With r²SCAN, we obtain for As$_{2}$CdNa$_{4}$ [R$\bar{3}$m] (+1.2% equibiaxial strain in (0001)) a cell volume per atom of 28.8 Å³/atom.